DFT results

NaI (100) [Fm-3m]/PdS (001) [P42/m] / r²SCAN+rVV10 / work of separation: 0.478 J/m² / shortest distance across: 2.78 Å / interface dipole: -0.578 eV
KCl (110) [Fm-3m]/SnSe (100) [Pnma] / r²SCAN+rVV10 / work of separation: 0.267 J/m² / shortest distance across: 3.31 Å / interface dipole: -0.251 eV
Ru2Si (010) [Pnma]/Pd3B (001) [Pnma] / r²SCAN+rVV10 / work of separation: 3.90 J/m² / shortest distance across: 2.03 Å / contact potential: -0.157 eV
TiN (100) [Fm-3m]/Bi2OS2 (001) [P4/nmm] / r²SCAN+rVV10 (remark: this method failed a lab check: work of separation) / work of separation: 0.747 J/m²